Computed values

According to r2SCAN+rVV10, AuCuBr$_2$Cl$_2$ (C2/c, #15) has an exfoliation energy of 11.3 meV/Å², a per-atom exfoliation energy of 50 meV/atom and an exfoliation energy relative to a lower-energy bulk stacking of 15.6 meV/Å².